First-principles data

gaseous Se(SiMe3)F, name: fluoro(trimethylsilyl)selenium by binary-encounter-Bethe (BEB) theory on Hartree-Fock orbitals with an ωB97M-V threshold (remark: not checked against measurements) => k_iz (Maxwellian, T_e = 2 eV) 4.6e-16 m³/s, k_iz (Maxwellian, T_e = 3 eV) 3.4e-15 m³/s, k_iz (Maxwellian, T_e = 5 eV) 2.1e-14 m³/s, k_iz (Maxwellian, T_e = 10 eV) 1.1e-13 m³/s
gaseous Cu(acac)(PF3), name: (acetylacetonato)(trifluorophosphine)copper by binary-encounter-Bethe (BEB) theory on Hartree-Fock orbitals with an ωB97M-V threshold (remark: not checked against measurements; Hartree-Fock's electronic state may differ from DFT's) => k_iz (Maxwellian, T_e = 2 eV) 4.2e-16 m³/s, k_iz (Maxwellian, T_e = 3 eV) 2.9e-15 m³/s, k_iz (Maxwellian, T_e = 5 eV) 1.9e-14 m³/s, k_iz (Maxwellian, T_e = 10 eV) 1.1e-13 m³/s
gaseous Ga(NMe2)2, name: bis(dimethylamido)gallium by binary-encounter-Bethe (BEB) theory on Hartree-Fock orbitals with an ωB97M-V threshold (remark: not checked against measurements) => k_iz (Maxwellian, T_e = 2 eV) 7.6e-16 m³/s, k_iz (Maxwellian, T_e = 3 eV) 4.7e-15 m³/s, k_iz (Maxwellian, T_e = 5 eV) 2.6e-14 m³/s, k_iz (Maxwellian, T_e = 10 eV) 1.3e-13 m³/s
gaseous BF3(OH2), name: aquatrifluoroboron by binary-encounter-Bethe (BEB) theory on Hartree-Fock orbitals with an ωB97M-V threshold (remark: not checked against measurements; its ionization threshold is unsure) => k_iz (Maxwellian, T_e = 2 eV) 9.8e-18 m³/s, k_iz (Maxwellian, T_e = 3 eV) 1.9e-16 m³/s, k_iz (Maxwellian, T_e = 5 eV) 2.5e-15 m³/s, k_iz (Maxwellian, T_e = 10 eV) 2.3e-14 m³/s
gaseous GeCl3I, name: trichloroiodogermane by binary-encounter-Bethe (BEB) theory on Hartree-Fock orbitals with an ωB97M-V threshold (remark: not checked against measurements) => k_iz (Maxwellian, T_e = 2 eV) 4.1e-16 m³/s, k_iz (Maxwellian, T_e = 3 eV) 3.6e-15 m³/s, k_iz (Maxwellian, T_e = 5 eV) 2.4e-14 m³/s, k_iz (Maxwellian, T_e = 10 eV) 1.2e-13 m³/s
gaseous GaH(OH), name: hydrido(hydroxo)gallium by binary-encounter-Bethe (BEB) theory on Hartree-Fock orbitals with an ωB97M-V threshold (remark: not checked against measurements) => k_iz (Maxwellian, T_e = 2 eV) 2.4e-16 m³/s, k_iz (Maxwellian, T_e = 3 eV) 1.5e-15 m³/s, k_iz (Maxwellian, T_e = 5 eV) 8.2e-15 m³/s, k_iz (Maxwellian, T_e = 10 eV) 3.8e-14 m³/s
gaseous Pt(CO)2(PH3), name: dicarbonyl(phosphine)platinum by binary-encounter-Bethe (BEB) theory on Hartree-Fock orbitals with an ωB97M-V threshold (remark: not checked against measurements; Hartree-Fock's electronic state may differ from DFT's) => k_iz (Maxwellian, T_e = 2 eV) 5.2e-16 m³/s, k_iz (Maxwellian, T_e = 3 eV) 3.6e-15 m³/s, k_iz (Maxwellian, T_e = 5 eV) 2.1e-14 m³/s, k_iz (Maxwellian, T_e = 10 eV) 1.1e-13 m³/s
gaseous Rh(chd), name: (1,3-cyclohexadiene)rhodium by binary-encounter-Bethe (BEB) theory on Hartree-Fock orbitals with an ωB97M-V threshold (remark: not checked against measurements; Hartree-Fock's electronic state may differ from DFT's) => k_iz (Maxwellian, T_e = 2 eV) 1.6e-15 m³/s, k_iz (Maxwellian, T_e = 3 eV) 7.9e-15 m³/s, k_iz (Maxwellian, T_e = 5 eV) 3.7e-14 m³/s, k_iz (Maxwellian, T_e = 10 eV) 1.6e-13 m³/s
gaseous SeH(OEt), name: ethoxohydridoselenium by binary-encounter-Bethe (BEB) theory on Hartree-Fock orbitals with an ωB97M-V threshold (remark: not checked against measurements) => k_iz (Maxwellian, T_e = 2 eV) 3.4e-16 m³/s, k_iz (Maxwellian, T_e = 3 eV) 2.5e-15 m³/s, k_iz (Maxwellian, T_e = 5 eV) 1.5e-14 m³/s, k_iz (Maxwellian, T_e = 10 eV) 7.6e-14 m³/s
gaseous MoH2F3, name: trifluorodihydridomolybdenum by binary-encounter-Bethe (BEB) theory on Hartree-Fock orbitals with an ωB97M-V threshold (remark: not checked against measurements; Hartree-Fock's electronic state may differ from DFT's) => k_iz (Maxwellian, T_e = 2 eV) 7.3e-17 m³/s, k_iz (Maxwellian, T_e = 3 eV) 6.6e-16 m³/s, k_iz (Maxwellian, T_e = 5 eV) 5.3e-15 m³/s, k_iz (Maxwellian, T_e = 10 eV) 3.6e-14 m³/s
gaseous Si(OH)(OMe)3, name: hydroxytrimethoxysilane by binary-encounter-Bethe (BEB) theory on Hartree-Fock orbitals with an ωB97M-V threshold (remark: not checked against measurements) => k_iz (Maxwellian, T_e = 2 eV) 1.9e-16 m³/s, k_iz (Maxwellian, T_e = 3 eV) 1.9e-15 m³/s, k_iz (Maxwellian, T_e = 5 eV) 1.5e-14 m³/s, k_iz (Maxwellian, T_e = 10 eV) 9.3e-14 m³/s
gaseous MoCl2(PMe3)2, name: dichlorobis(trimethylphosphine)molybdenum by binary-encounter-Bethe (BEB) theory on Hartree-Fock orbitals with an ωB97M-V threshold (remark: not checked against measurements; Hartree-Fock's electronic state may differ from DFT's; a ground state's spin is unsure) => k_iz (Maxwellian, T_e = 2 eV) 1.3e-15 m³/s, k_iz (Maxwellian, T_e = 3 eV) 9.1e-15 m³/s, k_iz (Maxwellian, T_e = 5 eV) 5.4e-14 m³/s, k_iz (Maxwellian, T_e = 10 eV) 2.7e-13 m³/s
gaseous GaMe2(StBu), name: (tert-butanethiolato)dimethylgallium by binary-encounter-Bethe (BEB) theory on Hartree-Fock orbitals with an ωB97M-V threshold (remark: not checked against measurements) => k_iz (Maxwellian, T_e = 2 eV) 6.8e-16 m³/s, k_iz (Maxwellian, T_e = 3 eV) 5.1e-15 m³/s, k_iz (Maxwellian, T_e = 5 eV) 3.2e-14 m³/s, k_iz (Maxwellian, T_e = 10 eV) 1.6e-13 m³/s
gaseous YO(OH), name: hydroxooxoyttrium by binary-encounter-Bethe (BEB) theory on Hartree-Fock orbitals with an ωB97M-V threshold (remark: not checked against measurements; Hartree-Fock's electronic state may differ from DFT's) => k_iz (Maxwellian, T_e = 2 eV) 5.5e-16 m³/s, k_iz (Maxwellian, T_e = 3 eV) 3.4e-15 m³/s, k_iz (Maxwellian, T_e = 5 eV) 1.7e-14 m³/s, k_iz (Maxwellian, T_e = 10 eV) 7.2e-14 m³/s
gaseous SiH3(CH2SiMe3), name: (trimethylsilylmethyl)silane by binary-encounter-Bethe (BEB) theory on Hartree-Fock orbitals with an ωB97M-V threshold (remark: not checked against measurements) => k_iz (Maxwellian, T_e = 2 eV) 3.1e-16 m³/s, k_iz (Maxwellian, T_e = 3 eV) 3e-15 m³/s, k_iz (Maxwellian, T_e = 5 eV) 2.3e-14 m³/s, k_iz (Maxwellian, T_e = 10 eV) 1.3e-13 m³/s
gaseous LuH3, name: lutetium trihydride by binary-encounter-Bethe (BEB) theory on Hartree-Fock orbitals with an ωB97M-V threshold (remark: not checked against measurements; Hartree-Fock's electronic state may differ from DFT's) => k_iz (Maxwellian, T_e = 2 eV) 3.7e-16 m³/s, k_iz (Maxwellian, T_e = 3 eV) 2.6e-15 m³/s, k_iz (Maxwellian, T_e = 5 eV) 1.4e-14 m³/s, k_iz (Maxwellian, T_e = 10 eV) 5.7e-14 m³/s
gaseous Ti(CF3)(OMe)3, name: trimethoxo(trifluoromethyl)titanium by binary-encounter-Bethe (BEB) theory on Hartree-Fock orbitals with an ωB97M-V threshold (remark: not checked against measurements; Hartree-Fock's electronic state may differ from DFT's) => k_iz (Maxwellian, T_e = 2 eV) 1.6e-16 m³/s, k_iz (Maxwellian, T_e = 3 eV) 1.7e-15 m³/s, k_iz (Maxwellian, T_e = 5 eV) 1.5e-14 m³/s, k_iz (Maxwellian, T_e = 10 eV) 9.7e-14 m³/s
gaseous MoCl5(NHtBu), name: (tert-butylamido)pentachloromolybdenum by binary-encounter-Bethe (BEB) theory on Hartree-Fock orbitals with an ωB97M-V threshold (remark: not checked against measurements; Hartree-Fock's electronic state may differ from DFT's) => k_iz (Maxwellian, T_e = 2 eV) 4.4e-16 m³/s, k_iz (Maxwellian, T_e = 3 eV) 4.5e-15 m³/s, k_iz (Maxwellian, T_e = 5 eV) 3.4e-14 m³/s, k_iz (Maxwellian, T_e = 10 eV) 2e-13 m³/s
gaseous SnBrI2, name: bromodiiodotin by binary-encounter-Bethe (BEB) theory on Hartree-Fock orbitals with an ωB97M-V threshold (remark: not checked against measurements) => k_iz (Maxwellian, T_e = 2 eV) 8.3e-16 m³/s, k_iz (Maxwellian, T_e = 3 eV) 6.2e-15 m³/s, k_iz (Maxwellian, T_e = 5 eV) 3.6e-14 m³/s, k_iz (Maxwellian, T_e = 10 eV) 1.6e-13 m³/s
gaseous Mo(EtCp)2, name: bis(ethylcyclopentadienyl)molybdenum by binary-encounter-Bethe (BEB) theory on Hartree-Fock orbitals with an ωB97M-V threshold (remark: not checked against measurements; Hartree-Fock's electronic state may differ from DFT's) => k_iz (Maxwellian, T_e = 2 eV) 2.4e-15 m³/s, k_iz (Maxwellian, T_e = 3 eV) 1.3e-14 m³/s, k_iz (Maxwellian, T_e = 5 eV) 6.2e-14 m³/s, k_iz (Maxwellian, T_e = 10 eV) 2.8e-13 m³/s
gaseous SiCpCl2, name: dichloro(cyclopentadienyl)silicon by binary-encounter-Bethe (BEB) theory on Hartree-Fock orbitals with an ωB97M-V threshold (remark: not checked against measurements) => k_iz (Maxwellian, T_e = 2 eV) 6.5e-16 m³/s, k_iz (Maxwellian, T_e = 3 eV) 4.5e-15 m³/s, k_iz (Maxwellian, T_e = 5 eV) 2.7e-14 m³/s, k_iz (Maxwellian, T_e = 10 eV) 1.4e-13 m³/s
gaseous Al(NMe2)2, name: bis(dimethylamido)aluminium by binary-encounter-Bethe (BEB) theory on Hartree-Fock orbitals with an ωB97M-V threshold (remark: not checked against measurements) => k_iz (Maxwellian, T_e = 2 eV) 9.8e-16 m³/s, k_iz (Maxwellian, T_e = 3 eV) 5.6e-15 m³/s, k_iz (Maxwellian, T_e = 5 eV) 2.9e-14 m³/s, k_iz (Maxwellian, T_e = 10 eV) 1.4e-13 m³/s
gaseous InO2, name: indium dioxide by binary-encounter-Bethe (BEB) theory on Hartree-Fock orbitals with an ωB97M-V threshold (remark: not checked against measurements) => k_iz (Maxwellian, T_e = 2 eV) 1.3e-16 m³/s, k_iz (Maxwellian, T_e = 3 eV) 1.1e-15 m³/s, k_iz (Maxwellian, T_e = 5 eV) 7.3e-15 m³/s, k_iz (Maxwellian, T_e = 10 eV) 3.9e-14 m³/s
gaseous Si(NH2)(NMe2)2, name: amidobis(dimethylamido)silicon by binary-encounter-Bethe (BEB) theory on Hartree-Fock orbitals with an ωB97M-V threshold (remark: not checked against measurements) => k_iz (Maxwellian, T_e = 2 eV) 1.2e-15 m³/s, k_iz (Maxwellian, T_e = 3 eV) 6.2e-15 m³/s, k_iz (Maxwellian, T_e = 5 eV) 3.2e-14 m³/s, k_iz (Maxwellian, T_e = 10 eV) 1.5e-13 m³/s
gaseous TiCl2(NH2), name: amidodichlorotitanium by binary-encounter-Bethe (BEB) theory on Hartree-Fock orbitals with an ωB97M-V threshold (remark: not checked against measurements; Hartree-Fock's electronic state may differ from DFT's) => k_iz (Maxwellian, T_e = 2 eV) 2.8e-16 m³/s, k_iz (Maxwellian, T_e = 3 eV) 2.3e-15 m³/s, k_iz (Maxwellian, T_e = 5 eV) 1.6e-14 m³/s, k_iz (Maxwellian, T_e = 10 eV) 8.3e-14 m³/s
gaseous ReBr3, name: rhenium tribromide by binary-encounter-Bethe (BEB) theory on Hartree-Fock orbitals with an ωB97M-V threshold (remark: not checked against measurements; Hartree-Fock's electronic state may differ from DFT's) => k_iz (Maxwellian, T_e = 2 eV) 4.5e-16 m³/s, k_iz (Maxwellian, T_e = 3 eV) 3.8e-15 m³/s, k_iz (Maxwellian, T_e = 5 eV) 2.5e-14 m³/s, k_iz (Maxwellian, T_e = 10 eV) 1.2e-13 m³/s
gaseous TaCl2, name: tantalum dichloride by binary-encounter-Bethe (BEB) theory on Hartree-Fock orbitals with an ωB97M-V threshold (remark: not checked against measurements; Hartree-Fock's electronic state may differ from DFT's; a ground state's spin is unsure) => k_iz (Maxwellian, T_e = 2 eV) 7.2e-16 m³/s, k_iz (Maxwellian, T_e = 3 eV) 4.3e-15 m³/s, k_iz (Maxwellian, T_e = 5 eV) 2.3e-14 m³/s, k_iz (Maxwellian, T_e = 10 eV) 9.8e-14 m³/s
gaseous VO(OMe)3, name: trimethoxooxovanadium by binary-encounter-Bethe (BEB) theory on Hartree-Fock orbitals with an ωB97M-V threshold (remark: not checked against measurements; Hartree-Fock's electronic state may differ from DFT's) => k_iz (Maxwellian, T_e = 2 eV) 1.7e-16 m³/s, k_iz (Maxwellian, T_e = 3 eV) 1.7e-15 m³/s, k_iz (Maxwellian, T_e = 5 eV) 1.4e-14 m³/s, k_iz (Maxwellian, T_e = 10 eV) 9e-14 m³/s
gaseous SrBr2, name: strontium dibromide by binary-encounter-Bethe (BEB) theory on Hartree-Fock orbitals with an ωB97M-V threshold (remark: not checked against measurements) => k_iz (Maxwellian, T_e = 2 eV) 7.5e-16 m³/s, k_iz (Maxwellian, T_e = 3 eV) 5.4e-15 m³/s, k_iz (Maxwellian, T_e = 5 eV) 2.9e-14 m³/s, k_iz (Maxwellian, T_e = 10 eV) 1.2e-13 m³/s
gaseous AlBrI, name: bromoiodoaluminium by binary-encounter-Bethe (BEB) theory on Hartree-Fock orbitals with an ωB97M-V threshold (remark: not checked against measurements) => k_iz (Maxwellian, T_e = 2 eV) 6.9e-16 m³/s, k_iz (Maxwellian, T_e = 3 eV) 4.7e-15 m³/s, k_iz (Maxwellian, T_e = 5 eV) 2.6e-14 m³/s, k_iz (Maxwellian, T_e = 10 eV) 1.1e-13 m³/s
gaseous Rh(Me-amd)2, name: bis(N,N'-dimethylacetamidinato)rhodium by binary-encounter-Bethe (BEB) theory on Hartree-Fock orbitals with an ωB97M-V threshold (remark: not checked against measurements; Hartree-Fock's electronic state may differ from DFT's) => k_iz (Maxwellian, T_e = 2 eV) 1.7e-15 m³/s, k_iz (Maxwellian, T_e = 3 eV) 9.5e-15 m³/s, k_iz (Maxwellian, T_e = 5 eV) 5e-14 m³/s, k_iz (Maxwellian, T_e = 10 eV) 2.4e-13 m³/s
gaseous Ta(tBu)Cl4, name: (tert-butyl)tetrachlorotantalum by binary-encounter-Bethe (BEB) theory on Hartree-Fock orbitals with an ωB97M-V threshold (remark: not checked against measurements; Hartree-Fock's electronic state may differ from DFT's) => k_iz (Maxwellian, T_e = 2 eV) 3.5e-16 m³/s, k_iz (Maxwellian, T_e = 3 eV) 3.6e-15 m³/s, k_iz (Maxwellian, T_e = 5 eV) 2.8e-14 m³/s, k_iz (Maxwellian, T_e = 10 eV) 1.7e-13 m³/s